[the study of a defect (r²SCAN, against HSE06's band edges)] Ag2CuSbS4 [I-42m, No. 121], hydrogen in an interstitial position (H_{i}): ΔHf of the defect at EF = E_VBM + Eg/2 in its most favorable growth limit = 0.94 eV
[the study of a defect (r²SCAN+rVV10, against HSE06's band edges)] BeSiAs2 [Pca2_1, No. 29], hydrogen in an interstitial position (H_{i}): ΔHf of the defect at EF = E_VBM + Eg/2 in its most favorable growth limit = 1.85 eV
[the study of a defect (r²SCAN, against HSE06's band edges)] InAl3N4 [Pmn2_1, No. 31], nitrogen-site fluorine (F_{N}): ΔHf of the defect at EF = E_VBM + Eg/2 in its most favorable growth limit = 2.22 eV
[the study of a defect (r²SCAN+rVV10, against HSE06's band edges, with one trapped carrier's self-interaction removed)] GaSeI [I4_1/a, No. 88], gallium-site zinc (Zn_{Ga}): ΔHf of the defect at EF = E_VBM + Eg/2 in its most favorable growth limit = 0.47 eV
[the study of a defect (r²SCAN+rVV10, against HSE06's band edges, with one trapped carrier's self-interaction removed)] NaTl2NbO4 [Pmn2_1, No. 31], oxygen-site nitrogen (N_{O}): ΔHf of the defect at EF = E_VBM + Eg/2 in its most favorable growth limit = 3.38 eV
[the study of a defect (r²SCAN, against HSE06's band edges)] Ca2Ta2O7 [P21], interstitial H: ΔHf of the defect at EF = E_VBM + Eg/2 in its most favorable growth limit = 0.02 eV
[the study of a defect (r²SCAN, against HSE06's band edges)] luzonite Cu3AsS4, copper-site nickel (Ni_{Cu}): ΔHf of the defect at EF = E_VBM + Eg/2 in its most favorable growth limit = 0.73 eV
[the study of a defect (r²SCAN+rVV10, against HSE06's band edges)] B2SeS [R3m, No. 160], hydrogen in an interstitial position (H_{i}): ΔHf of the defect at EF = E_VBM + Eg/2 in its most favorable growth limit = 2.37 eV